{"compound": "Lu₂MoO₆ (lutetium molybdenum oxide)", "space_group": "C2/c", "system": "(110) surface", "method": "band alignment (HSE06, as a correction to r2SCAN)", "remark": "about 1.5 eV less on a face of like energy", "HSE06 valence band offset (hole barrier) from cubic SiC [eV]": 2.47}
{"compound": "strontium monofluorophosphate (001)", "space_group": "P2₁/c", "method": "band alignment (HSE06, as a correction to r2SCAN)", "remark": "about 0.5 eV less on a face of like energy", "HSE06 valence band offset (hole barrier) from cubic SiC [eV]": 1.79, "minimum band offset relative to cubic SiC at the most stable surface (HSE06) [eV]": 1.79}